Calculated properties

tantalum on the hafnium site near the interface of a-HfO2 on a-SiO2 (0.1 Å into the amorphous HfO2 from interface 2, at a site bonded to 7 O) was studied in HSE06 hybrid DFT (remark: one site in one model; this method missed its lab check), where its a_iso (181Ta, atom with the most spin, q = -4) equals 321.7 MHz.